First-principles data

DFT-HSE06 run on indium nitride, titanium at the indium position, net charge +1 e (remark: from a small supercell, whose images affect the defect strongly) finished: distance from Ti to N (the nearest N) = 1.95 Å, stretching force constant between Ti and N (the nearest N) = 9.2 eV/Å², distance from Ti to N (the 2nd to 4th nearest N) = 1.97 Å, stretching force constant between Ti and N (the 2nd to 4th nearest N) = 8.4 eV/Å²